Calculated properties

| compound | space group | case | method | remark | result | experiment |
|---|---|---|---|---|---|---|
| Mn13Ge2I24(0001) | P-3, #147 | - | r2SCAN meta-GGA | - | surface energy per unit area 0.0 J/m2 | - |
| Co5Rh6Ge | P-3m1, #164 | H interstitial (H_i) | r2SCAN meta-GGA | - | single-atom hydrogen binding energy in the host -0.06 eV; V(host + one H atom) − V(host) 2.0 Å³; change in the cell's net magnetic moment due to a single hydrogen interstitial -0.20 Bohr magnetons; loss of net moment upon insertion of a single hydrogen atom 0.20 Bohr magnetons | - |
| Ti2Ru4SnGe(101) | I4_1/amd, #141 | - | r2SCAN meta-GGA | - | surface energy per unit area 2.5 J/m2 | - |
| Th2O2S | P-3m1, #164 | - | DFT (PBEsol) | - | G 69 GPa; Young's modulus 181 GPa | - |
| body-centered cubic Ag3PO4 | - | - | r2SCANh | - | magnetic moment per atom 0.0 Bohr magnetons per atom | - |
| V5B12 | C2/m, #12 | - | r2SCAN meta-GGA | - | density ρ 4.91 g/cm3; energy of cohesion 6.39 eV atom⁻¹; density of states at the Fermi level 0.385 per eV per atom | - |
| Ba5Pt2Ga2O5 | P4/nmm | - | r2SCAN meta-GGA | - | E_f -2.1 eV atom⁻¹ | - |
| alpha-VTeO4 | P21/c | - | HSE06 hybrid DFT | - | calculated band-gap energy 3.4 eV | - |
| SnS | Im-3, #204 | - | r2SCAN+rVV10 | - | calculated band-gap energy 1.1 eV | SnS (Pnma): band gap = 1.1 eV |
| Ta2Bi2N | P-3m1 | - | r2SCAN meta-GGA | - | magnetic moment per atom 0.0 Bohr magnetons per atom | - |
| Mg2Ni2Ta2O9 | Pbcn, #60 | - | r2SCAN+U | - | density ρ 6.96 g/cm3; formation energy with respect to competing phases 23 meV/atom | - |
| MgHgS2 | P-4m2, #115 | - | DD-r2SCANH with spin-orbit coupling | - | Eg^dir − Eg (DD-r2SCANH) 0.00 eV | - |
| rutile (TiO2) | - | (110)-oriented surface, on: cation | r2SCAN+U | - | NH3 adsorption energy (ΔE_ads) at a cationic metal or metalloid center -1.33 eV | - |
| CaLa3Ga4 | Pmmn | (001) surface | r2SCAN+rVV10 | - | work function 2.8 eV | - |
| Ti6Nb2C7 | P4_332, #212 | - | r2SCAN meta-GGA | - | density ρ 5.51 g/cm3; formation energy with respect to competing phases -23 meV/atom; energy of cohesion 7.23 eV atom⁻¹; density of states at the Fermi level 0.34 per eV per atom | - |
| SrHfSiO5 | C2/c, #15 | - | r2SCAN+rVV10 | - | magnetic moment per atom 0.0 Bohr magnetons per atom | - |
| LaMnGe | P4/nmm, #129 | - | r2SCAN meta-GGA | - | density ρ 6.45 g/cm3; energy of cohesion 4.36 eV atom⁻¹ | - |
| HgZn2Be2S5 | Cmc2_1, #36 | - | r2SCAN+rVV10 | - | density ρ 4.66 g/cm3; formation energy with respect to competing phases 26 meV/atom; energy of cohesion 3.62 eV atom⁻¹ | - |
| Ta7Nb12N20(0001) | P-6m2, #187 | - | DFT (PBEsol) | - | surface energy per unit area 1.4 J/m2 | - |
| LiInTe2 | P-4m2, #115 | - | r2SCAN+rVV10 | - | magnetic moment per atom 0.0 Bohr magnetons per atom | - |
| Hf2CO | Fd-3m, #227 | - | r2SCAN meta-GGA | - | density ρ 13.16 g/cm3; formation energy with respect to competing phases 111 meV/atom; density of states at the Fermi level 0.22 per eV per atom | - |
| Sr6Mg19Al4 | F-43m | - | r2SCAN meta-GGA | the magnetic order is undecided | magnetic moment per atom 0.0 Bohr magnetons per atom | - |
| Li2MgAl2S5 | P2_1, #4 | - | DD-r2SCANH | - | Eg^dir − Eg (DD-r2SCANH) 0.00 eV | - |
| La2Th2CN3 | R-3m, #166 | - | r2SCAN meta-GGA | - | E_f -1.3 eV atom⁻¹ | - |